First-principles data

K₂Ba₆Ge₄Te₅ [C2], (301) slab by r2SCAN+rVV10 (remark: may be polar) -> surface energy per unit area 0.47 J m⁻²